Computed values

Na2O6SiTe (R3, no. 146) | r2SCAN meta-GGA (remark: doubtful) | hole mass (harmonic mean over directions): 5.531 m_e
La2O4SeTeY2 (Amm2, no. 38) | r2SCAN+D3(BJ) | hole mass (harmonic mean over directions): 0.578 m_e | highest zone-centre vibration of the computed cell: 582.6 cm⁻¹ | energy of mixing from LaYO2Te and LaYO2Se in the I4mm structure: 7.079 meV/atom